formula  space group  functional  remark  net magnetic moment [μB/atom]
TiMg$_{2}$Ba$_{2}$N$_{4}$  P4$_{2}$/mcm  r2SCAN+rVV10  -  0.00
AuBa$_{2}$As  Fm$\bar{3}$m  r2SCAN+rVV10  -  0.00
cobalt blue (Al$_{2}$CoO$_{4}$)  -  DFT (PBE)  -  0.00
Li2As  Fm-3m  DFT (r2SCAN)  -  0.00
TaLiN$_{2}$  I4$_{1}$/amd  r2SCAN+rVV10  -  0.00
BeBaHBr$_{3}$  P2$_{1}$/c  HSE06+D3  -  0.00
ZrNI  P4/nmm  r2SCAN+rVV10  -  0.00
MgTl$_{2}$Cl$_{4}$  Pbam  DFT (r2SCAN)  -  0.00
TaAg$_{2}$KSe$_{4}$  Ama2  r2SCAN+rVV10  -  0.00
KPb2O4  P2/m  DFT (r2SCAN)  -  0.00
TiMnBN  Cmcm  DFT (r2SCAN)  -  0.00
Re$_{2}$NbB$_{6}$  Cmcm  DFT (r2SCAN)  -  0.00
GaZn$_{2}$Rh$_{5}$Li$_{2}$  R$\bar{3}$m  DFT (r2SCAN)  -  0.00
RbLiO  Pnma  r2SCAN+rVV10  -  0.00
Y2Cu2In  P4/mbm  DFT (r2SCAN)  -  0.00
BI$_{3}$  P6$_{3}$/m  DFT (r2SCAN)  -  0.00
KMnCl4  P21/c  r2SCAN+U+rVV10  -  0.67
ScBeP  I41md  DFT (r2SCAN)  -  0.00
LuNd$_{4}$Li$_{5}$Se$_{2}$S$_{8}$  R$\bar{3}$m  DFT (r2SCAN)  4f moments left out  0.00
PtRb$_{2}$S$_{5}$  P2$_{1}$/m  r2SCAN+rVV10  -  0.00
VTlHBr$_{2}$  C2  r2SCAN+U+rVV10  -  0.00
SrSiAsP  I212121  r2SCAN+rVV10  -  0.00
NiTeO$_{3}$·H$_{2}$O  Cc  r2SCAN+U  -  0.00
FeO$_{2}$H  Fdd2  r2SCAN+U  -  0.00